Computed values

1. NaLiNi2F6 (R3): r2SCAN+U average Bader charge of Na 0.90 e, average Bader charge of Li 0.92 e, average Bader charge of Ni 1.49 e, average Bader charge of F -0.80 e
2. ZnThPN (R-3m): r²SCAN effective mass of electrons 0.69 m0
3. Re2Lu5C7 (Cmmm): r²SCAN average Bader charge of Lu 1.72 e, average Bader charge of Re 0.51 e, average Bader charge of C -1.37 e
4. Cd2PbBr6 (C2/m): HSE theoretical minimum direct energy gap 4.16 eV, theoretical band gap including spin-orbit coupling 3.58 eV, theoretical min. direct gap (incl. SOC) 3.81 eV